DFT results

Q: What does GGA-PBEsol give for rock-salt NpTe(110) surface (film 6.5 angstroms in thickness)?
A: The electron work function is 3.07 eV.

Task: estimate the r2SCAN meta-GGA result for monoclinic Ca2O2Cl3(010) surface (C2/m) (film 4.0 angstroms in thickness).
Answer: specific surface energy 0.29 J/m^2

Task: estimate the HSE06 hybrid DFT result for neutral interstitial boron (B_{i}) in cubic Rh7Ga (Fm-3m) (32-atom cell, Ga-rich growth conditions) (remark: doubtful: it includes the strain energy of another functional's geometry).
Answer: defect formation enthalpy ΔH_f -0.10 eV

Task: estimate the GGA-PBEsol result for tetragonal Rb4KI5 (I4/mmm) (remark: without LO-TO splitting).
Answer: ω_max(Γ) 107 1/cm

Q: What does HSE06 hybrid DFT give for Ta6Nb (R-3)?
A: The N(E) within ~0.4 eV of E_F is 1.101 states/eV per atom.

Task: estimate the r2SCAN meta-GGA result for Rh substituting for Cd in chalcopyrite CdSnAs2 (I-42d) (1 in 8).
Answer: a-axis length 6.137 angstrom, c lattice constant 11.88 angstrom, doped-site bond distance d_avg, averaged over the 4 nearest neighbours 2.377 angstrom and volume change per atom -1.579 %

Task: estimate the LAK result for a tellurium substitutional on selenium (Te_{Se}) in rhombohedral Pd3Tl2Se2 (R-3m) (sublattice concentration 1/8).
Answer: N(E) within ~0.4 eV of E_F 0.500 states/eV per atom

Task: estimate the PBEsol+DMFT result for orthorhombic LaCrS3(010) surface (Pnma) (film 5.7 angstroms in thickness).
Answer: calculated energy band gap 0.23 eV

Q: What does DFT-LDA give for a sheet of 14H-PbI2 (4L)?
A: The ionization potential (IP) is 6.36 eV.

Q: What does AM05 give for ZnPb2SnSe2S2 (P21/m)?
A: The electron effective mass is 0.33 m_e.

Task: estimate the r2SCAN meta-GGA result for a neutral vacant oxygen site (Va_{O}) (site 3 of 4) in monoclinic LiYbW2O8 (P2/c) (relative to the pure elements, supercell of 48 atoms) (remark: doubtful: it includes the strain energy of another functional's geometry).
Answer: defect formation enthalpy ΔH_f 8.04 eV

Q: What does GGA-PBEsol give for tetragonal ScGeTaO6(100) surface (P4_2nm) (film 7.0 angstroms in thickness)?
A: The specific surface energy is 1.12 J/m^2.

Q: What does GAM give for a manganese substitutional on magnesium (Mn_{Mg}) in rhombohedral MgCN2 (R-3m) (sublattice concentration 1/8)?
A: The calculated widest DOS gap near the Fermi level E_F is 2.849 eV and the calculated gap between the highest occupied and lowest unoccupied levels is 2.849 eV.

Task: estimate the GGA-PBEsol result for a bromine substitutional on fluorine (Br_{F}) (2-fold site) in orthorhombic YbF3 (sublattice concentration 1/24).
Answer: volume change per atom 5.074 %

Q: What does rMS-RPBEl give for I substituting for S (site 4 of 10) in Hf2Zr2NbS10 (P3m1) (1 in 30)?
A: The N(E) within ~0.4 eV of E_F is 0.281 states/eV per atom.

Task: estimate the vdW-DF-cx result for the (010) surface of Ta3Mo2Rh (Cmmm) (6.7 Å film) (remark: doubtful: it includes the strain energy of another functional's geometry).
Answer: specific surface energy 3.64 J/m^2